DFT results

1. Ni₈RhS₈ (space group Fm-3m, #225): DFT-r2SCAN states at the Fermi level per eV per atom of its element (Ni 3d) 0.87, states at the Fermi level per eV per atom of its element (Rh 4d) 0.56, states at the Fermi level per eV per atom of its element (S 3p) 0.56
2. La₃Ni₂ (space group C2/m, #12): DFT-r2SCAN states at the Fermi level per eV per atom of its element (La 5d) 0.87, states at the Fermi level per eV per atom of its element (La 4f) 0.085, states at the Fermi level per eV per atom of its element (Ni 3d) 0.24
3. Mg₂Ir₂B (space group Immm, #71): DFT-r2SCAN states at the Fermi level per eV per atom of its element (Ir 5d) 0.23, states at the Fermi level per eV per atom of its element (B 2p) 0.11
4. Ba₂Mg₃In₅ (space group P-4m2, #115): DFT-r2SCAN states at the Fermi level per eV per atom of its element (Ba 5d) 0.63, states at the Fermi level per eV per atom of its element (In 5s) 0.056, states at the Fermi level per eV per atom of its element (In 5p) 0.41